crystal; space group; system; functional; remark; result
tetragonal AlPdPt6; No. 123; neutral Pt on the Al site (PtAl), 32 atoms/cell; LDA; -; electronic DOS in a window of about ±0.4 eV centered on the Fermi energy 1.063 states/eV per atom
Sc3SiTe2; C2/m; -; LDA; -; electronic DOS in a window of about ±0.4 eV centered on the Fermi energy 0.440 states/eV per atom
monoclinic Ge3Bi2S6; No. 8; Cl dopant on a S site (ClS) (site 3 of 6), 1 of 18 replaced; r²SCAN+rVV10; -; electronic DOS in a window of about ±0.4 eV centered on the Fermi energy 0.187 states/eV per atom
LaPt4Ni; P-31m; neutral Pt vacancy (8-fold site), 36-atom cell; r²SCAN+SOC; -; electronic DOS in a window of about ±0.4 eV centered on the Fermi energy 0.739 states/eV per atom
orthorhombic AlRu6Ti5; No. 71; -; BEEF-vdW; -; electronic DOS in a window of about ±0.4 eV centered on the Fermi energy 0.347 states/eV per atom
orthorhombic MoNbSSe3; No. 25; Te dopant on a S site (TeS), 1 of 4 replaced; rVV10; -; electronic DOS in a window of about ±0.4 eV centered on the Fermi energy 0.575 states/eV per atom
hexagonal Al5Mo; No. 182; Cd dopant on a Mo site (CdMo), 1 of 6 replaced; HSE06; -; electronic DOS in a window of about ±0.4 eV centered on the Fermi energy 0.239 states/eV per atom
tetragonal PdMgSrSi2; No. 119; neutral Pd on the Si site (PdSi), 25 atoms/cell; TM; -; electronic DOS in a window of about ±0.4 eV centered on the Fermi energy 0.401 states/eV per atom
tetragonal La8SiGe5; No. 82; -; PBEsol; -; electronic DOS in a window of about ±0.4 eV centered on the Fermi energy 0.621 states/eV per atom
γ′-AlNi3; No. 221; Rh dopant on an Al site (RhAl), 1 of 8 replaced; LDA; -; "electronic DOS in a window of about ±0.4 eV centered on the Fermi energy 1.140 states/eV per atom; spin polarization near EF -11.73 %; total spin moment ms of the cell 4.167 μB; largest atomic spin magnetic moment 0.334 μB"
Ba2PdCu3Sb4; P-4m2; -; PBEsol; doubtful; electronic DOS in a window of about ±0.4 eV centered on the Fermi energy 0.369 states/eV per atom
monoclinic AlGaAs2; No. 8; neutral Al-site vacancy (VAl), 40 atoms/cell; LDA; -; electronic DOS in a window of about ±0.4 eV centered on the Fermi energy 0.433 states/eV per atom